First-principles data

r²SCAN + transition-state theory with r²SCAN vibrations run on orthorhombic HfSi2 (hafnium silicide) (space group #63), Hf–vacancy pair on the Si sublattice (remark: this method missed its lab check on diffusion in compounds) finished: log10 Dd ∥ a (defect diffusivity in cm²/s, T = 300 °C) = -14.3
PBEsol + transition-state theory with r²SCAN vibrations run on orthorhombic HfSi (hafnium silicide) (space group #62), Hf vacancy (V_Hf) (remark: the same calculation in r2SCAN missed its lab check on diffusion in compounds) finished: base-10 logarithm of the b-axis defect diffusivity in cm²/s at 300 °C = -31.3
r²SCAN + transition-state theory with r²SCAN vibrations run on orthorhombic CaSi (calcium silicide) (space group #63), Si–vacancy pair on the Ca sublattice (remark: this method missed its lab check on diffusion in compounds; a lower path may exist; uses lower magnetic states in which it wasn't relaxed) finished: base-10 logarithm of the b-axis defect diffusivity in cm²/s at 300 °C = -10.0
PBEsol + transition-state theory with r²SCAN vibrations run on Si adatom on Ni/Si-terminated fluorite NiSi2(331), ideal cut, lowest-energy termination (remark: the same calculation in r2SCAN missed its lab check on pure metals' adatoms; this ideal face wouldn't be stable in equilibrium) finished: log10 of the [-110]-direction defect diffusion coefficient in cm²/s at 300 °C = -8.0
RPBE + transition-state theory with r²SCAN vibrations run on the Si vacancy on Os/Si-terminated CsCl-type OsSi(110), ideal cut (remark: the same calculation in r2SCAN missed its lab check on pure metals' adatoms; this ideal face wouldn't be stable in equilibrium) finished: log10 of the [001]-direction defect diffusion coefficient in cm²/s at 300 °C = -6.7, log10 surface mass diffusivity δD [cm³/s], stoichiometric crystal, [001] direction, 100 °C = -47.0, log10 surface mass diffusivity δD [cm³/s], stoichiometric crystal, [001] direction, 300 °C = -33.9, log10 surface mass diffusivity δD [cm³/s], stoichiometric crystal, [001] direction, 400 °C = -30.3
PBEsol + transition-state theory with r²SCAN vibrations run on Al atom adsorbed on Al-terminated D022-Al3Ta(101), ideal cut, lowest-energy termination (remark: the same calculation in r2SCAN missed its lab check on pure metals' adatoms; this ideal face wouldn't be stable in equilibrium) finished: log10 of the [010]-direction defect diffusion coefficient in cm²/s at 300 °C = -8.8
PBEsol + transition-state theory with r²SCAN vibrations run on Al adatom on the CuAl(11-1) surface terminated by Al atoms (bulk space group C2/m), top atoms shifted to the lowest form found in the cut's own cell, cell with β = 125° (remark: the same calculation in r2SCAN missed its lab check on pure metals' adatoms; a lower path may exist; another, rearranged cut of this plane is lower; this form of the face wouldn't be stable in equilibrium) finished: log10 of the single-defect diffusivity transverse to [1-10] in cm² s⁻¹ at 300 °C = -9.2
PBEsol + transition-state theory with r²SCAN vibrations run on trigonal Pt-Al compound Pt2Al3 (space group #164), Al vacancy (V_Al) (remark: the same calculation in r2SCAN missed its lab check on diffusion in compounds) finished: log10 of the defect diffusivity in the basal plane in cm²/s at 300 °C = -10.6
r²SCAN + transition-state theory with r²SCAN vibrations run on cubic Mo-Al compound Mo3Al (space group #223), paired Mo and Al vacancies (remark: this method missed its lab check on diffusion in compounds; a lower path may exist) finished: lg D of the migrating defect, D in cm² s⁻¹, 300 °C = -16.9
RPBE + transition-state theory with r²SCAN vibrations run on tetragonal Mo5Si3 (molybdenum silicide) (space group #140), Si vacancy (V_Si) (remark: the same calculation in r2SCAN missed its lab check on diffusion in compounds; a lower path may exist) finished: log10 of the defect diffusivity in the basal plane in cm²/s at 300 °C = -46.0
RPBE + transition-state theory with r²SCAN vibrations run on trigonal Cu-Al compound Cu2Al3 (space group #164), Al vacancy (V_Al) (remark: the same calculation in r2SCAN missed its lab check on diffusion in compounds; its lowest form is Cu vacancy plus Cu on Al's site) finished: log10 of the defect diffusivity in the basal plane in cm²/s at 300 °C = -9.1
RPBE + transition-state theory with r²SCAN vibrations run on orthorhombic Rh2Si (rhodium silicide) (space group #62), Rh–vacancy pair on the Si sublattice (remark: the same calculation in r2SCAN missed its lab check on diffusion in compounds; a lower path may exist) finished: lg D of the migrating defect in the [001] direction (c axis), D in cm² s⁻¹, 300 °C = -23.9
PBEsol + transition-state theory with r²SCAN vibrations run on Ti adatom on Al-terminated Cmmm Al2Ti(001), ideal cut, lowest-energy termination, with the a axis shorter than b (remark: the same calculation in r2SCAN missed its lab check on pure metals' adatoms; its lowest form is Ti on Al's site plus Al adatom; this ideal face wouldn't be stable in equilibrium) finished: log10 of the single-defect diffusivity transverse to [100] in cm² s⁻¹ at 300 °C = -17.4, base-10 logarithm of the surface mass-transport coefficient δD in cm³ s⁻¹ across [100] at 100 °C, stoichiometric material = -47.7, base-10 logarithm of the surface mass-transport coefficient δD in cm³ s⁻¹ across [100] at 300 °C, stoichiometric material = -34.0, base-10 logarithm of the surface mass-transport coefficient δD in cm³ s⁻¹ across [100] at 400 °C, stoichiometric material = -30.2
RPBE + transition-state theory with r²SCAN vibrations run on orthorhombic YSi (yttrium silicide) (space group #63), Y self-interstitial (Y_i) (remark: the same calculation in r2SCAN missed its lab check on diffusion in compounds) finished: lg D of the migrating defect in the [001] direction (c axis), D in cm² s⁻¹, 300 °C = -11.3
PBEsol + transition-state theory with r²SCAN vibrations run on vacant Si site on the Si-terminated (021) facet of ZrSi2 in the C49 structure, ideal cut (remark: the same calculation in r2SCAN missed its lab check on pure metals' adatoms; another, rearranged cut of this plane is lower; this ideal face wouldn't be stable in equilibrium) finished: log10 of the [100]-direction defect diffusion coefficient in cm²/s at 300 °C = -10.5, log10 surface mass diffusivity δD [cm³/s], stoichiometric crystal, [100] direction, 100 °C = -29.8, log10 surface mass diffusivity δD [cm³/s], stoichiometric crystal, [100] direction, 300 °C = -22.9, log10 surface mass diffusivity δD [cm³/s], stoichiometric crystal, [100] direction, 400 °C = -20.9
RPBE + transition-state theory with r²SCAN vibrations run on V_Sc at the Al/Sc-terminated L1_2 Al3Sc(211) surface, ideal cut, lowest-energy termination (remark: the same calculation in r2SCAN missed its lab check on pure metals' adatoms) finished: log10 of the [01-1]-direction defect diffusion coefficient in cm²/s at 300 °C = -16.7, log10 surface mass diffusivity δD [cm³/s], stoichiometric crystal, [01-1] direction, 100 °C = -40.9, log10 surface mass diffusivity δD [cm³/s], stoichiometric crystal, [01-1] direction, 300 °C = -29.3, log10 surface mass diffusivity δD [cm³/s], stoichiometric crystal, [01-1] direction, 400 °C = -26.1
r²SCAN + transition-state theory with r²SCAN vibrations run on silicon monovacancy on the mixed iridium–silicon termination of MnP-type IrSi(010), ideal cut (remark: this method missed its lab check on pure metals' adatoms; the perfect crystal would probably distort at 0 K; a lower path may exist; this ideal face wouldn't be stable in equilibrium; the crystal distorts easily, so it may depend on the cell) finished: log10 of the [100]-direction defect diffusion coefficient in cm²/s at 300 °C = -13.1
r²SCAN + transition-state theory with r²SCAN vibrations run on Lu atom adsorbed on the mixed Lu–Si termination of CrB-type LuSi(001), ideal cut (remark: this method missed its lab check on pure metals' adatoms; uses lower magnetic states in which it wasn't relaxed; this ideal face wouldn't be stable in equilibrium) finished: log10 of the single-defect diffusivity transverse to [100] in cm² s⁻¹ at 300 °C = -15.5, base-10 logarithm of the surface mass-transport coefficient δD in cm³ s⁻¹ across [100] at 100 °C, stoichiometric material = -52.9, base-10 logarithm of the surface mass-transport coefficient δD in cm³ s⁻¹ across [100] at 300 °C, stoichiometric material = -37.6, base-10 logarithm of the surface mass-transport coefficient δD in cm³ s⁻¹ across [100] at 400 °C, stoichiometric material = -33.4
PBEsol + transition-state theory with r²SCAN vibrations run on Al2Lu (space group Fd-3m), Lu vacancy (remark: the same calculation in r2SCAN missed its lab check on diffusion in compounds) finished: lg D of the migrating defect, D in cm² s⁻¹, 300 °C = -10.3
r²SCAN + transition-state theory with r²SCAN vibrations run on Au vacancy on Al-terminated P21/m AuAl(001), ideal cut, lowest-energy termination, cell with β = 92° (remark: this method missed its lab check on pure metals' adatoms; its lowest form is Au vacancy plus Al on Au's site plus Au on Al's site; a lower path may exist; may depend on the cell's size; this ideal face wouldn't be stable in equilibrium) finished: log10 of the [010]-direction defect diffusion coefficient in cm²/s at 300 °C = -12.2
r²SCAN + transition-state theory with r²SCAN vibrations run on tetragonal Os-Al compound Os2Al3 (space group #139), Os vacancy (V_Os) (remark: this method missed its lab check on diffusion in compounds; a lower path may exist; uses lower magnetic states in which it wasn't relaxed) finished: log10 of the defect diffusivity in the basal plane in cm²/s at 300 °C = -25.6
PBEsol + transition-state theory with r²SCAN vibrations run on Al3Hf (space group I4/mmm), Hf on Al's site paired with one Al vacancy, D022 structure (remark: the same calculation in r2SCAN missed its lab check on diffusion in compounds; its lowest form is Hf vacancy plus 2 × Hf on Al's site) finished: log10 of the defect diffusivity in the basal plane in cm²/s at 300 °C = -17.3
RPBE + transition-state theory with r²SCAN vibrations run on tetragonal Zr2Si (zirconium silicide) (space group #140), Zr–vacancy pair on the Si sublattice (remark: the same calculation in r2SCAN missed its lab check on diffusion in compounds) finished: lg D of the migrating defect in the [001] direction (c axis), D in cm² s⁻¹, 300 °C = -18.8
PBEsol + transition-state theory with r²SCAN vibrations run on orthorhombic TiSi2 (titanium silicide) (space group #70), Ti self-interstitial (Ti_i), with a the shortest axis and c the longest (remark: the same calculation in r2SCAN missed its lab check on diffusion in compounds) finished: log10 Dd ∥ a (defect diffusivity in cm²/s, T = 300 °C) = -10.7